{"formula": "Zn3Pd2Sr", "sg": "P6/mmm", "xc": "r2SCAN", "ε″ (interband, 0.5 eV)": 54, "ε″ (interband, 0.75 eV)": 31, "ε″ (interband, 1 eV)": 20, "ε″ (interband, 1.25 eV)": 17, "ε″ (interband, 1.5 eV)": 15, "ε″ (interband, 2 eV)": 8.8}
{"formula": "Sr2AgSn6", "sg": "Amm2", "xc": "r2SCAN", "ε″ (interband, 3 eV)": 12, "ε″ (interband, 5 eV)": 6.0}
{"formula": "GaAgCuSc", "sg": "F-43m", "xc": "r2SCAN", "ε″ (interband, 0.5 eV)": 19, "ε″ (interband, 0.75 eV)": 13, "ε″ (interband, 1 eV)": 11, "ε″ (interband, 1.25 eV)": 22, "ε″ (interband, 1.5 eV)": 25, "ε″ (interband, 2 eV)": 24}
{"formula": "Al2La2I", "sg": "P6_3/mmc", "xc": "r2SCAN+rVV10", "ε″ (interband, 0.5 eV)": 14, "ε″ (interband, 0.75 eV)": 15, "ε″ (interband, 1 eV)": 14, "ε″ (interband, 1.25 eV)": 21, "ε″ (interband, 1.5 eV)": 23, "ε″ (interband, 2 eV)": 13}
{"formula": "La2Ag2Sn", "sg": "P4/mbm", "xc": "r2SCAN", "ε″ (interband, 0.5 eV)": 55, "ε″ (interband, 0.75 eV)": 38, "ε″ (interband, 1 eV)": 39, "ε″ (interband, 1.25 eV)": 25, "ε″ (interband, 1.5 eV)": 20, "ε″ (interband, 2 eV)": 18}
{"formula": "GaZrSe", "sg": "I4/mmm", "xc": "r2SCAN", "ε″ (interband, 0.5 eV)": 17, "ε″ (interband, 0.75 eV)": 10, "ε″ (interband, 1 eV)": 6.4, "ε″ (interband, 1.25 eV)": 5.0, "ε″ (interband, 1.5 eV)": 13, "ε″ (interband, 2 eV)": 14}
{"formula": "Cu2ScP2", "sg": "P-3m1", "xc": "r2SCAN", "ε″ (interband, 3 eV)": 12, "ε″ (interband, 5 eV)": 6.3}
{"formula": "Sc6NiSe5", "sg": "C2/m", "xc": "r2SCAN", "ε″ (interband, 3 eV)": 6.5, "ε″ (interband, 5 eV)": 8.3}
{"formula": "GaSc2Ge2", "sg": "Immm", "xc": "r2SCAN", "ε″ (interband, 3 eV)": 15, "ε″ (interband, 5 eV)": 9.4}
{"formula": "Y6Ge2As3Se", "sg": "C2/m", "xc": "r2SCAN", "ε″ (interband, 0.5 eV)": 27, "ε″ (interband, 0.75 eV)": 18, "ε″ (interband, 1 eV)": 14, "ε″ (interband, 1.25 eV)": 11, "ε″ (interband, 1.5 eV)": 10, "ε″ (interband, 2 eV)": 8.2}
{"formula": "NiCr", "sg": "P4/mmm", "xc": "r2SCAN", "ε″ (interband, 3 eV)": 22, "ε″ (interband, 5 eV)": 7.8}
{"formula": "CaPtP2", "sg": "P2/m", "xc": "r2SCAN", "ε″ (interband, 3 eV)": 12, "ε″ (interband, 5 eV)": 8.0}
{"formula": "Ga4BaGe3", "sg": "P4/mmm", "xc": "r2SCAN", "ε″ (interband, 3 eV)": 22, "ε″ (interband, 5 eV)": 5.3}
{"formula": "La2Pt4In3Si", "sg": "P-4m2", "xc": "r2SCAN", "ε″ (interband, 0.5 eV)": 93, "ε″ (interband, 0.75 eV)": 52, "ε″ (interband, 1 eV)": 30, "ε″ (interband, 1.25 eV)": 21, "ε″ (interband, 1.5 eV)": 18, "ε″ (interband, 2 eV)": 12}
{"formula": "PtCo2Si4", "sg": "R-3m", "xc": "r2SCAN", "ε″ (interband, 3 eV)": 9.9, "ε″ (interband, 5 eV)": 12}
{"formula": "CoSrSi2", "sg": "Cmcm", "xc": "r2SCAN", "ε″ (interband, 3 eV)": 10, "ε″ (interband, 5 eV)": 6.8}
{"formula": "Ru6Zr2C", "sg": "Fm-3m", "xc": "r2SCAN", "ε″ (interband, 3 eV)": 33, "ε″ (interband, 5 eV)": 12}
{"formula": "Cu3Sr2Si2", "sg": "C2/m", "xc": "r2SCAN", "ε″ (interband, 3 eV)": 9.7, "ε″ (interband, 5 eV)": 5.8}
{"formula": "PdMgSi", "sg": "P2_1/c", "xc": "r2SCAN", "ε″ (interband, 0.5 eV)": 65, "ε″ (interband, 0.75 eV)": 44, "ε″ (interband, 1 eV)": 31, "ε″ (interband, 1.25 eV)": 32, "ε″ (interband, 1.5 eV)": 25, "ε″ (interband, 2 eV)": 16}
{"formula": "Ni6Si2B", "sg": "P-62m", "xc": "r2SCAN", "ε″ (interband, 0.5 eV)": 31, "ε″ (interband, 0.75 eV)": 27, "ε″ (interband, 1 eV)": 23, "ε″ (interband, 1.25 eV)": 21, "ε″ (interband, 1.5 eV)": 20, "ε″ (interband, 2 eV)": 21}
{"formula": "ZnY8P3Te4", "sg": "R-3m", "xc": "r2SCAN+rVV10", "ε″ (interband, 3 eV)": 8.1, "ε″ (interband, 5 eV)": 9.5}
{"formula": "SnPtSc4O", "sg": "Cmcm", "xc": "r2SCAN", "ε″ (interband, 0.5 eV)": 31, "ε″ (interband, 0.75 eV)": 32, "ε″ (interband, 1 eV)": 28, "ε″ (interband, 1.25 eV)": 22, "ε″ (interband, 1.5 eV)": 17, "ε″ (interband, 2 eV)": 19}
{"formula": "Sc3PdGa3", "sg": "C2/m", "xc": "r2SCAN", "ε″ (interband, 3 eV)": 9.3, "ε″ (interband, 5 eV)": 10}
{"formula": "HgNaFr2F6", "sg": "Fm-3m", "xc": "r2SCAN", "ε″ (interband, 3 eV)": 0.75, "ε″ (interband, 5 eV)": 0.01}